DFT results

According to DFT-PBEsol, trigonal B1 Hf1 W1 (P3m1) (fixed HfWC cell) has an elastic Debye temperature θD of 287.3 K.